Formula & Space group & Case & Method & Formation energy [eV] \\
\hline
Nb3NaK2O9 & No. 156 & neutral interstitial Cu atom (Cu_i), 30-site supercell, all Δμ = 0 relative to the elemental phases & MACE-MPA-0+D3(BJ) (machine-learned potential) & 2.4 \\